Relaxed structures from a DFT study of the aqueous equilibrium [Sr(C3H3O4)(H2O)6]⁺ + H2O ⇌ [Sr(C3H2O4)(H2O)7] + H⁺; ligand, in any protonation state: malonate

They can include metastable forms and fragments. Learned potentials proposed many of the starting structures.

A dissolved species (3 C, 15 H, 10 O and 1 Sr atoms, charge +1, singlet), relaxed in B3LYP-D4 in a continuum of water:
29
pbc="F F F"
Sr -0.144 -1.033 -0.029
O 0.825 1.015 1.429
C 0.492 1.882 0.59
O -0.077 1.583 -0.515
C 0.796 3.347 0.882
C 0.142 4.402 0.005
O 0.185 5.59 0.292
O -0.456 3.986 -1.096
H 0.567 3.572 1.934
H 1.888 3.48 0.778
O 2.236 -0.584 -0.984
O 0.749 -2.207 2.081
O -1.122 -0.832 -2.41
O -2.028 -2.824 0.182
O -2.207 -0.047 1.215
O 0.737 -3.309 -1.031
H -0.405 2.963 -1.1
H 2.769 0.193 -0.753
H 2.876 -1.278 -1.201
H 1.359 -1.814 2.724
H 0.756 -3.158 2.267
H -0.841 -0.15 -3.039
H -1.442 -1.567 -2.957
H -1.984 -3.68 -0.271
H -2.974 -2.638 0.285
H -2.892 -0.569 1.659
H -2.195 0.805 1.676
H 0.884 -3.388 -1.986
H 1.507 -3.74 -0.628

A dissolved species (3 C, 17 H, 11 O and 1 Sr atoms, charge +1, singlet), relaxed in B3LYP-D4 in a continuum of water:
32
pbc="F F F"
Sr -0.8 0.936 0.216
O 0.844 -0.758 -0.779
C 1.492 -1.727 -0.324
O 1.418 -2.141 0.879
C 2.413 -2.474 -1.287
C 3.377 -3.502 -0.719
O 4.242 -4.019 -1.412
O 3.233 -3.83 0.551
H 1.769 -3.007 -2.009
H 2.988 -1.75 -1.883
O 1.385 1.632 1.503
O -1.155 3.461 0.855
O -0.387 -0.676 2.261
O -2.201 -1.206 -0.429
O -2.985 1.107 1.651
O -2.444 1.672 -1.693
O 0.665 2.239 -1.541
H 2.479 -3.246 0.927
H 1.832 2.478 1.352
H 1.462 1.473 2.457
H -0.457 4.115 0.694
H -1.981 3.921 0.64
H 0.277 -1.296 1.862
H -1.116 -1.238 2.561
H -3.125 -1.17 -0.72
H -1.777 -1.852 -1.015
H -3.529 0.323 1.822
H -3.618 1.836 1.557
H -2.424 2.566 -2.067
H -3.382 1.426 -1.683
H 1.183 1.722 -2.178
H 0.323 2.99 -2.049

A dissolved species (3 C, 13 H, 9 O and 1 Sr atoms, charge +1, singlet), relaxed in B3LYP-D4 in a continuum of water:
26
pbc="F F F"
Sr 0.228 0.438 -1.06
O -0.456 -1.017 1.017
C -0.29 -0.069 1.858
O 0.06 1.081 1.503
C -0.549 -0.34 3.333
C -0.698 -1.785 3.78
O -0.718 -2.088 4.965
O -0.829 -2.702 2.839
H -1.491 0.172 3.598
H 0.231 0.139 3.942
O -2.133 1.321 -1.474
O -0.551 -1.775 -2.078
O 0.806 0.835 -3.545
O 2.623 -0.393 -0.777
O 1.073 2.85 -1.012
H -0.735 -2.231 1.939
H -2.913 0.768 -1.64
H -2.484 2.165 -1.149
H -0.942 -2.517 -1.591
H -0.637 -2.005 -3.016
H 0.16 1.134 -4.204
H 1.458 0.32 -4.046
H 3.414 0.16 -0.677
H 2.897 -1.285 -0.513
H 1.103 3.429 -0.235
H 1.373 3.395 -1.756

A dissolved species (3 C, 15 H, 10 O and 1 Sr atoms, charge +1, singlet), relaxed in B3LYP-D4 in a continuum of water:
29
pbc="F F F"
Sr -0.464 -0.559 -0.829
O 0.818 0.218 1.398
C 0.789 1.452 1.069
O 0.254 1.849 0.007
C 1.431 2.478 1.995
C 2.041 1.992 3.3
O 2.538 2.772 4.1
O 2.017 0.694 3.537
H 0.685 3.251 2.237
H 2.223 3 1.433
O -1.781 -2.286 -2.238
O -2.429 0.818 -1.894
O -0.238 -2.868 0.372
O -2.387 -0.526 0.935
O 0.322 0.219 -3.19
O 2.064 -1.104 -1.153
H 1.545 0.25 2.742
H -1.657 -3.247 -2.202
H -2.18 -2.111 -3.103
H -3.352 0.554 -1.756
H -2.436 1.785 -1.823
H -1.025 -3.38 0.614
H 0.363 -2.963 1.127
H -2.95 0.257 1.03
H -2.225 -0.829 1.841
H -0.241 0.735 -3.787
H 1.229 0.494 -3.395
H 2.428 -1.529 -1.945
H 2.618 -1.417 -0.421

A dissolved species (3 C, 15 H, 10 O and 1 Sr atoms, charge +1, singlet), relaxed in B3LYP-D4 in a continuum of water:
29
pbc="F F F"
Sr -0.48 -0.555 -0.82
O 0.837 0.23 1.377
C 0.773 1.468 1.069
O 0.202 1.868 0.027
C 1.423 2.493 1.989
C 2.031 2.007 3.295
O 2.505 2.789 4.108
O 2.036 0.706 3.517
H 0.689 3.279 2.225
H 2.224 2.998 1.423
O -1.684 -2.334 -2.262
O -2.469 0.755 -1.916
O -0.254 -2.843 0.439
O -2.414 -0.548 0.926
O 0.321 0.349 -3.135
O 2.002 -1.238 -1.217
H 1.574 0.262 2.717
H -1.492 -3.283 -2.24
H -2.078 -2.171 -3.132
H -3.382 0.603 -1.626
H -2.406 1.715 -2.04
H -1.03 -3.249 0.856
H 0.461 -2.961 1.083
H -2.992 0.225 1.026
H -2.262 -0.864 1.83
H -0.219 0.967 -3.652
H 1.238 0.624 -3.29
H 2.322 -1.617 -2.05
H 2.526 -1.673 -0.526

A dissolved species with 12 outer waters (3 C, 41 H, 23 O and 1 Sr atoms, charge +1, singlet), relaxed in B3LYP-D4 in a continuum of water:
68
pbc="F F F"
Sr 0.185 0.024 0.671
O 1.844 -1.82 -0.026
C 1.831 -3.067 0.051
O 1.044 -3.734 0.803
C 2.806 -3.842 -0.835
C 2.994 -5.327 -0.574
O 3.882 -5.966 -1.121
O 2.144 -5.905 0.254
H 2.446 -3.746 -1.875
H 3.791 -3.354 -0.815
O 2.411 0.653 2.031
O -0.619 1.449 2.812
O 0.236 -1.856 2.551
O -0.582 -0.737 -1.664
O -2.334 -0.724 1.19
O -1.145 2.256 -0.129
O 1.746 1.519 -0.881
H 1.53 -5.166 0.615
H 2.282 1.527 2.463
H 2.563 0.008 2.763
H 0.092 2.091 3.045
H -1.383 2 2.578
H 0.377 -2.685 2.028
H -0.568 -1.951 3.089
H -1.482 -0.979 -1.993
H -0.175 -0.189 -2.371
H -2.38 -0.813 2.169
H -2.936 0.027 0.975
H -0.569 3.009 0.118
H -1.3 2.369 -1.097
H 2.693 1.263 -0.811
H 1.476 1.441 -1.827
O -1.942 -0.746 3.952
H -2.616 -0.587 4.629
H -1.47 0.106 3.829
O -4.101 1.132 -2.222
H -4.968 1.404 -2.559
H -4.112 1.32 -1.251
O 0.562 1.167 -3.311
H 0.893 1.116 -4.237
H -0.258 1.709 -3.317
O -3.679 1.552 0.443
H -2.8 2.004 0.369
H -4.216 2.082 1.05
O -3.094 -1.449 -2.504
H -3.56 -0.589 -2.404
H -3.322 -1.974 -1.702
O -1.797 2.499 -2.813
H -2.671 2.043 -2.731
H -1.996 3.403 -3.099
O 1.597 0.927 -5.862
H 0.936 0.684 -6.53
H 1.994 1.745 -6.202
O 2.559 -1.359 3.882
H 2.395 -1.1 4.801
H 1.676 -1.622 3.522
O 4.229 0.691 -0.011
H 4.891 1.385 0.123
H 3.697 0.673 0.822
O 1.557 3.114 2.944
H 1.906 3.777 3.557
H 1.467 3.553 2.061
O 1.117 3.856 0.371
H 1.478 3.106 -0.167
H 1.381 4.671 -0.081
O -3.364 -2.877 -0.145
H -4.254 -3.053 0.197
H -3.015 -2.137 0.412

A dissolved species with 12 outer waters (3 C, 39 H, 22 O and 1 Sr atoms, charge +1, singlet), relaxed in B3LYP-D4 in a continuum of water:
65
pbc="F F F"
Sr -0.283 0.526 -0.668
O 0.509 1.055 1.776
C 0.744 2.302 1.599
O 0.462 2.882 0.531
C 1.387 3.081 2.74
C 1.817 2.299 3.972
O 2.417 2.825 4.895
O 1.491 1.014 4.001
H 0.671 3.852 3.073
H 2.259 3.631 2.355
O -0.475 -1.487 -2.438
O -2.109 1.214 -2.446
O -0.863 -1.622 0.837
O -2.545 1.036 0.582
O 1.099 1.802 -2.422
O 2.062 -0.653 -0.386
H 1.025 0.809 3.076
H -1.186 -2.089 -2.125
H -0.782 -1.118 -3.298
H -2.907 0.69 -2.211
H -1.833 0.891 -3.328
H -1.355 -1.317 1.637
H -0.031 -2.026 1.172
H -3.238 0.576 0.057
H -2.551 0.593 1.458
H 1.387 1.34 -3.24
H 1.89 2.295 -2.097
H 2.31 -1.105 -1.222
H 2 -1.365 0.296
O 2.172 -1.836 -2.903
H 1.197 -1.934 -2.763
H 2.508 -2.719 -3.118
O -2.498 -2.715 -1.018
H -1.943 -2.485 -0.231
H -2.763 -3.64 -0.909
O 3.249 3.148 -1.346
H 4.019 3.202 -1.931
H 3.507 2.507 -0.636
O -6.785 -0.61 -1.539
H -7.211 -1.018 -0.768
H -7.062 -1.161 -2.288
O 1.657 -2.477 1.612
H 2.097 -2.145 2.436
H 1.939 -3.398 1.51
O 3.723 1.285 0.597
H 4.63 0.944 0.614
H 3.174 0.542 0.243
O -4.038 -0.389 -1.269
H -3.64 -1.286 -1.204
H -5.01 -0.511 -1.367
O -2.327 -0.526 2.897
H -3.119 -1.007 3.18
H -1.857 -0.271 3.732
O -1.022 0.207 5.194
H -0.919 -0.525 5.821
H -0.11 0.472 4.967
O 1.734 0.244 -4.637
H 2.389 0.427 -5.327
H 2.049 -0.556 -4.152
O -0.99 -0.013 -4.718
H -0.023 0.114 -4.873
H -1.361 -0.331 -5.554
O 2.876 -1.492 3.852
H 2.554 -0.583 4.01
H 3.831 -1.397 3.71
